DFT results

a-InGaZnO4 (cooling rate 3 K/ps), O atom (neighbours Ga at 1.86 Å (which has 4 O), Zn at 2.00 Å (5 O), Zn at 2.09 Å (4 O), In at 2.11 Å (5 O); 3.54 Å from the defect) at interstitial H (charge -1; as H on metal; nearest metals Zn at 1.8 Å, In at 1.9 Å, Zn at 2.5 Å, In at 3.4 Å and Zn at 3.5 Å) / LAK on r²SCAN geometries (remark: such values missed their lab check; a learned potential made the glass; usually not the lowest form at this charge; includes a lasting rearrangement of the glass) / quadrupole coupling C_Q of ¹⁷O -2.15 MHz / field-gradient asymmetry η 0.69